Computed values

Calculations on Cl substituting for Cu at the (211) twin boundary in θ-CuAl2 (solute coverage 2.71 atoms/nm²) with r2SCAN (remark: may include another fault beside the boundary; the solute changed the boundary's structure) yield a minimum Cl-Al distance of 2.35 angstrom, a QTAIM (Bader) atomic charge of the Cl solute of -1.11 e and an increase in normal expansion over the pure, solute-free grain boundary of 0.27 angstrom.